Computed values

GGA-PBE gives a neutral B vacancy in LiBGeO4 (space group I-4) (35-atom cell) a total magnetic moment per cell of 2.999 Bohr magnetons and a maximum atom-resolved spin moment of 0.541 Bohr magnetons.
GGA-PBEsol gives a neutral Rb vacancy in CsRbSnI6 (space group F-43m) (36-atom cell) a total magnetic moment per cell of 1.027 Bohr magnetons and a maximum atom-resolved spin moment of 0.024 Bohr magnetons.